{"compound": "ScGe2SbS5", "space_group": "#156", "method": "GLLB-SC", "mean electron mass [m_e]": 0.75}
{"compound": "Cs2Pb2Cl3I3", "space_group": "Pmmm", "method": "DFT-PBE", "mean electron mass [m_e]": 0.19}
{"compound": "phosphorus triiodide (PI3)", "space_group": "#148", "method": "rev-vdW-DF2", "remark": "doubtful", "mean electron mass [m_e]": 0.71}
{"compound": "ScInO3", "space_group": "#155", "method": "mBJ", "mean electron mass [m_e]": 0.49}
{"compound": "Ge2Sc2Te5", "space_group": "#164", "method": "rVV10", "mean electron mass [m_e]": 0.52}
{"compound": "CdHgZnSe3", "space_group": "#44", "method": "LAK", "mean electron mass [m_e]": 0.09}
{"compound": "Si2GeO6", "space_group": "C222", "system": "+0.75% biaxial strain in the (001) plane", "method": "DFT-PBEsol", "mean electron mass [m_e]": 0.54}
{"compound": "TiSiO4", "space_group": "Cmmm", "method": "DFT (LDA)", "mean electron mass [m_e]": 0.81}